Simulation summary

Within DFT (r2SCAN), monoclinic CsBiSiS4 [P2_1/c, monoclinic] is found to have a STH level depth of 1.53 eV and a self-trapped hole (STH) binding energy of 0.53 eV.
Within r2SCAN+rVV10, monoclinic GeC6As2H18Cl4 [P2_1/c, monoclinic] is found to have a STH level depth of 3.06 eV and a self-trapped hole (STH) binding energy of 0.731 eV.
Within DFT (r2SCAN), olivine Mg2GeO4 is found to have a STH level depth of 2.06 eV and a self-trapped hole (STH) binding energy of 0.746 eV.
monoclinic ZnAl2Se2S2 [C2, monoclinic] was studied in DFT (r2SCAN), where its STH level depth equals 0.98 eV and its self-trapped hole (STH) binding energy equals 0.21 eV.
Within DFT (r2SCAN), Ti(CO3)2 [P21/c] is found to have a STH level depth of 2.13 eV, a self-trapped hole (STH) binding energy of 0.83 eV and an O-centered hole polaron level depth of 2.13 eV.
monoclinic Ga4SnO8 [C2/m, monoclinic] was studied in DFT (r2SCAN), where its STH level depth equals 1.95 eV, its self-trapped hole (STH) binding energy equals 0.79 eV and its O-centered hole polaron level depth equals 1.95 eV.
Within DFT (r2SCAN), monoclinic CaSeO3 [P2_1/c, monoclinic] is found to have a STH level depth of 1.70 eV, a self-trapped hole (STH) binding energy of 0.63 eV and an O-centered hole polaron level depth of 0.00 eV.
Within r2SCAN+rVV10, InClF2 [P42/mnm] is found to have a STH level depth of 2.47 eV, a self-trapped hole (STH) binding energy of 0.85 eV and an energy barrier for small-polaron hopping of holes of 0.145 eV.